With MACE-MPA-0 (machine-learned potential), we obtain for tetragonal SrCuSi$_3$ (strontium copper silicide) (space group I4mm) (remark: without LO-TO splitting) a highest Γ-point phonon frequency of 313 cm⁻¹. With DFT-PBEsol, we obtain for HgAt (space group F-43m) (on the lattice of AgAt) (remark: without LO-TO splitting) a highest Γ-point phonon frequency of 110 cm⁻¹.